First-principles data

We ran PBEsol + Boltzmann transport with a constant mean free path on HfAu3 (Pmmn) (r2SCAN structure, axes a < c < b) (remark: the same calculation in r2SCAN missed its lab check; so anisotropic that a polycrystal's value can lie far from the mean) and found that its apparent charge-carrier density from the modulus of the mean Hall constant at 295 K is 46.7 ×10²² cm⁻³ and its Hall mobility per nm of mean free path at 295 K is 0.0940 cm²/(V s).
When Ti on Zn's site next to a vacancy of Zn in wurtzite ZnO (P63mc) (in the lowest form on its migration path) is calculated with HSE (remark: a rival form or path lies close; not checked against measurements), the lowest principal elastic dipole moment at charge 0 (positive sign: defect expands the lattice) is 2.1 eV, the P_2 (q = 0), elastic dipole tensor eigenvalue with P_1 ≤ P_2 ≤ P_3 (positive for expansion) is 4.2 eV and the highest principal component of the elastic dipole tensor, P_max (charge state 0, positive for expansion of the host) is 4.8 eV.
We ran RPBE//r2SCAN+rVV10 on the etch step (*O)(*Si)(*SiH)SiF + HF(g) + H2O(g) → (*O)(*SiH)SiF2 + *SiH + H2O(g) (HF breaking the Si-Si back bond, with H2O as the proton's relay; O inserted in one of its back bonds) on H-terminated Si(100)-(2×1) (one H per dimer atom) (in-plane cell area of 1.18 nm²) (remark: r2SCAN+rVV10 missed its lab check on barriers; a higher saddle may lie on the way; the saddle covers only a later part of the step) and found that its activation energy from the adsorbed state is 1.13 eV and its ΔE_TS vs. isolated reactants is 0.97 eV.
We ran transition-state theory on r2SCAN+rVV10 on the reaction O-H* + HfCp2Me2 → O-Hf(C5H5)2Me* + CH4 (HfCp2Me2 = bis(cyclopentadienyl)dimethylhafnium) on non-crystalline SiO₂ with 4.1 surface OH groups per square nanometer (at a gas pressure of 10 Pa, in a 1.45 nm² simulation cell) (remark: this method missed its lab check on sticking probabilities; a lower path may exist; one patch of a glass that a learned potential made; the slab has a lower form) and found that its log10 of the net rate per site in s⁻¹ at 150 °C, ignoring competing reactions is 4.1, its log10 of the net rate per site in s⁻¹ at 250 °C, ignoring competing reactions is 4.1, its log10 of the net rate per site in s⁻¹ at 350 °C, ignoring competing reactions is 3.7 and its log10 of the net rate per site in s⁻¹ at 450 °C, ignoring competing reactions is 3.2.
When the decomposition of adsorbed Mo(NH)(OH)Cl₂ to adsorbed Mo(NH)Cl₂ and OH over the Mo/N-terminated (001) surface of β-Mo₂N is calculated with r2SCAN+rVV10//rev-vdW-DF2 (remark: this method puts whole depositions too far uphill; the program warned about an electronic state), the reaction energy E_rxn, non-interacting separate adsorbates is 0.82 eV.
We ran transition-state theory on optB88-vdW//r2SCAN+rVV10 on the reaction N-H* + SiMe3(NMe2) → N-SiMe3* + HNMe2 (SiMe3(NMe2) = (dimethylamino)trimethylsilane) on β-Si₃N₄(0001) surface terminated with 6.0 Si-H and 6.0 NH groups per nm² (at a gas pressure of 10 Pa, in a 1.50 nm² simulation cell) (remark: r2SCAN+rVV10 missed its lab check on sticking probabilities) and found that its lg(k/s⁻¹) for the reaction starting from the adsorbed state, 250 °C is -12.5.
When a Ga atom (bonded to 4 O; 3.68 Å from the defect) at an O vacancy holding one H (charge -1; as H on metal; the missing O was bonded to 2 In and 1 Zn; nearest metals In at 1.9 Å, In at 2.0 Å, In at 2.6 Å, Ga at 3.2 Å and Ga at 3.3 Å) in InGaZnO₄ (amorphous, quench rate = 270 K/ps) is calculated with HSE06 on r2SCAN geometries (remark: such values missed their lab check; a learned potential made the glass; metals trap two of the electrons, and in HSE06 such forms are almost never as stable as charge +1; includes a lasting rearrangement of the glass; the sign means little, as η is near 1), the NQCC C_Q for Ga-71 is -17.4 MHz.
We ran r2SCAN ΔSCF on r2SCAN+rVV10 geometries on an O atom (in CO; bonded to C) of reacted RuCpEt(CO)2 (split into C8H10ORu (on Ru) and CO (on Ru)) on uncovered (0001) face of ruthenium (areal coverage of 0.99 per square nanometer) (remark: its lab check passed, but had no case like this; other products may be lower) and found that its binding energy E_b of the oxygen 1s level with respect to the Fermi energy after calibration to one experimental line is 530.22 eV.
We ran GGA-PBEsol on the band of the umbrella of CH3 bonded to N (mixed with the antisymmetric deformation of CH3 bonded to N; the lower in wavenumber of 2 such; one mode per cell) at the reacting site after the step SiMe3(NMe2) → SiMe3* + NMe2* on bare AlN(10-10) (simulation cell of 0.9 nm²) (remark: not checked against measurements; the product may have lower forms) and found that its IR intensity per cell from the dynamic dipole normal to the surface is 0.5 km/mol.
We ran LAK + Boltzmann transport with a constant mean free path on SnNi₂Hf₂ (P4₂/mnm, tetragonal) (after r2SCAN structural relaxation) (remark: not checked against measurements) and found that its relative resistivity change in a transverse magnetic field (orbital effect, averaged over three axes, B times mean free path of 100 T nm) is 2.1 %, its relative resistivity change in a transverse magnetic field (orbital effect, averaged over three axes, B times mean free path of 1000 T nm) is 62 %, its longitudinal orbital MR (three-axis average, field × mean free path = 100 T nm) is 0.73 % and its longitudinal orbital MR (three-axis average, field × mean free path = 1000 T nm) is 17 %.
We ran scalar-relativistic CCSD(T) on a single gas-phase pair of neutral Cl and Ti atoms (vs. E_cm, classical scattering on the repulsive part of V(r), lowest state found) (remark: not checked against measurements; less sure, as one determinant describes the pair poorly) and found that its transport cross section at 100 eV is 3.30 Å², its transport cross section at 300 eV is 1.94 Å², its transport cross section at 1000 eV is 0.917 Å² and its transport cross section at 3000 eV is 0.406 Å².
When Cl atom elimination from TaCl₂Br upon gas-phase electron capture to leave the TaClBr⁻ anion is calculated with CCSD(T)//ωB97X-D3(BJ) (remark: not checked against measurements; a ground state's spin is unsure), the thermodynamic energy threshold E_thr at 0 K is 3.03 eV.
When Hf₀.₅Zr₀.₅O₂ (monoclinic, P21/c) (lattice-matched to the polar phase's (111) plane under -1% biaxial strain, own minimum-energy orientation, cation disorder from a single Hf₁₆Zr₁₆O₆₄ SQS) is calculated with r2SCAN+rVV10 (remark: the monoclinic phase is strongly distorted), the average volume per cation is 34.90 Å3 and the mean in-plane stress (tensile positive) is 0.1 GPa.
We ran r²SCAN on Ir_Zr in a-Ru₅₀Zr₅₀ (site average) (remark: a learned potential made the glass) and found that its Bader charge on the Ir atom is -1.16 e, its atomic volume of Ir from Bader analysis is 21.4 Å3, its Ir magmom is 0.0 μ_B and its distance between Ir and the closest atom is 2.69 angstrom.
We ran r2SCAN+rVV10 on (La, Mo) co-doped monoclinic HfO₂ (P21/c) with 6.25% La and 3.12% Mo on the cation sites (stress-free, Hf₂₉La₂MoO₆₄ SQS supercell, one configuration) and found that its effective coordination number of O is 3.3 and its average bond length l_av of O is 2.126 angstrom.
When gaseous Ir(NH3)⁻ (triplet, in loosely held pieces, anion of: ammineiridium) is calculated with ωB97X-D3(BJ), the Hirshfeld charge on Ir is -0.87 e and the Hirshfeld spin population on the Ir atom is 2.00.
We ran r2SCAN-D4//ωB97X-D3(BJ) on the gas-phase dissociative ionization e⁻ + Rh(EtCp)(CO) → Rh(CO) + EtCp⁺ + 2 e⁻ (remark: not checked against measurements; a ground state's spin is unsure) and found that its thermodynamic energy threshold E_thr at 0 K is 10.82 eV.
We ran r2SCAN+rVV10 on Cu single atom + V_S(top) + V_S(bottom), same column, in free-standing 1H-MoS₂ monolayer (where the adatom comes to rest) and found that its Bader charge on the Cu atom is 0.15 e, its Hirshfeld moment on Cu is 0.06 μ_B, its total magnetisation is 1 μ_B and its d_min(Cu–Mo) is 2.58 angstrom.
We ran r²SCAN on F on O's site next to a vacancy of O in monoclinic HfO2 (P21/c) (on the O site with 4 Hf neighbours at a mean 2.20 Å and the O site with 3 Hf neighbours at a mean 2.08 Å, net spin 1 μB at charge 0 and 0 μB at charge -1) (remark: such energies were too low in their lab check) and found that its E_abs for electron photoemission to the conduction band from q = -1 (vertical) is 0.66 eV.
When an O atom (neighbours Ga at 1.85 Å (which has 4 O), Zn at 1.91 Å (4 O), Zn at 1.98 Å (3 O); 2.44 Å from the defect) at an O vacancy (charge 0; the missing O was bonded to 1 Ga and 3 Zn; nearest metals Zn at 1.3 Å, Zn at 1.6 Å, Zn at 1.8 Å, Ga at 2.3 Å and Zn at 3.3 Å) in amorphous Ga-Zn oxide (Ga:Zn = 1:5) is calculated with LAK ΔSCF on r2SCAN geometries (remark: not checked against measurements; a learned potential made the glass), the O 1s XPS binding energy shift vs. the mean over O atoms in the defect-free film is -0.30 eV.
We ran r2SCAN-D4//ωB97X-D3(BJ) on the gas-phase dissociation In(OMe) → In + OCH3 (remark: not checked against measurements) and found that its BDE at 0 K is 3.28 eV.
We ran GGA-PBEsol on CaZrO₃ (perovskite) ((001) thin film, +2% in-plane biaxial strain, P21/m, pseudocubic setting with a ≤ b, single domain, clamped cell, 0 K) (remark: not checked against measurements) and found that its mean static relative permittivity is 73.3, its out-of-plane static κ is 28.9, its static dielectric constant along a is 50.3, its static dielectric tensor component ε_bb is 141 and its static permittivity ε_c is 28.8.
We ran HSE06 on r2SCAN geometries on a Zn atom (bonded to 4 O; 3.62 Å from the defect) at an O vacancy (charge +2; the missing O was bonded to 1 In and 2 Zn; nearest metals In at 2.3 Å, Zn at 2.6 Å, Zn at 2.9 Å, Zn at 2.9 Å and Zn at 3.1 Å) in amorphous mixed oxide of indium, gallium and zinc in the atomic proportions 1:3:6 (remark: such values missed their lab check; a learned potential made the glass) and found that its QCC C_Q for Zn-67 is 25.8 MHz.
When gaseous GeH3(SH) (name: (sulfanyl)germane) is calculated with B2GP-PLYP-D3(BJ)//ωB97X-D3(BJ) (remark: not checked against measurements; the ion is at best metastable), the EA_adiab is -0.21 eV and the anion VDE is 1.42 eV.
We ran LC-ωPBE on a Si dangling bond (backed by three O) near the interface of SiO2 on Si(001) under 1.5% biaxial tension (3.6 Å into the amorphous SiO2 from interface 2, total charge 0, reaction: Si• + H2 → Si-H + H) (remark: one path at one site in one model; the same calculation in HSE06 missed its lab check) and found that its E_TS − E_IS is 0.52 eV, its backward barrier is 0.26 eV and its energy difference between final and initial states, E_f − E_i is 0.26 eV.
When the reaction CH3NHC* → CH3NC* + H* on Ni(111) is calculated with RPBE//rev-vdW-DF2, the energy barrier for the surface reaction from the adsorbed initial state is 1.47 eV.
When the removal of one surface atom as H2O(g) on originally adsorbate-free (101) facet of anatase TiO₂ after an uptake of 1.7 HBr per nm² (cell area 1.16 nm²) is calculated with HSE06//r2SCAN+rVV10 (remark: not checked against measurements; an upper bound), the ΔE_removal at the most favorable site found, with any ligands drawn from the surface is 2.03 eV.
We ran B2GP-PLYP-D3(BJ)//ωB97X-D3(BJ) on gaseous FeCp(SiH3)(CO)⁺ (doublet, rearranged, cation of: carbonyl(cyclopentadienyl)(silyl)iron) (remark: a ground state's spin is unsure; spin-contaminated) and found that its electronic energy of the quartet relative to the doublet is 0.35 eV.
We ran r2SCAN+rVV10 on one Cr atom on free-standing monolayer h-BN with a Stone-Wales defect (remark: this method missed its lab check; the atom heals the defect; the highest hop lies on one face, not in the crossing) and found that its transition-state energy for penetration relative to the free atom is -0.05 eV, its energy of the penetration transition state referenced to bulk Cr is 3.70 eV and its relative energy of the pass-through transition state (zero: adatom on pristine sheet) is 0.21 eV.
When Ge migration by the vacancy mechanism in monoclinic ZrO2 (P21/c) (path: the lowest for long-range travel along one line, on Zr's site, paired with a vacancy of Zr, charge -4) is calculated with HSE (remark: a rival form or path lies close; not checked against measurements), the volume of migration, defined as +∂E_m/∂p is -2.6 Å3, the slope of migration energy vs. tensile biaxial strain in the (001) plane is 240 meV/% and the dE_m/dε (uniaxial stress ∥ [100], tensile ε > 0) is 126 meV/%.
We ran optB88-vdW//r2SCAN+rVV10 on tricarbonyl(trimethylenemethane)ruthenium adsorbed on a full inhibitor layer of butylphosphonic acid (bound by BuPO3H2 → PC4H10O3* + ½ H2; 5.4 per nm²), less one molecule per cell, on bare W(110) (1.48 nm² cell) (remark: not checked against measurements; the reference layer relaxed to a lower form) and found that its energy change on adsorption of the intact molecule (negative if bound) is -0.59 eV.
When the reaction P=O + HF → P(F)-OH of one molecule with one P=O bond in BPSG oxide with atomic ratios B/Si = 3/14 and P/Si = 2/14 (simulation cell Si₂₈B₆P₄O₇₅) (for one 1.45 Å P=O bond chosen for a low-energy transition state, attacked P bonded to 4 O, double-bonded O to 1 P) is calculated with r2SCAN on r2SCAN+rVV10 geometries (remark: barely checked against measurements; the glass is a bond-switching model; other bonds change too; probably about 0.2 eV too low, to judge by coupled cluster on molecules; the highest of 2 saddles; a higher saddle may lie on the way), the transition-state energy relative to the gas-phase molecule and pristine glass is 0.24 eV and the E_act with respect to the molecule's most favorable state next to the bond is 0.79 eV.